KSrHgSb [F-43m] by r2SCAN+rVV10 -> ⟨V_Bader⟩(K) 19.9 Å^3, ⟨V_Bader⟩(Sr) 21.7 Å^3, ⟨V_Bader⟩(Hg) 37.1 Å^3, ⟨V_Bader⟩(Sb) 50.8 Å^3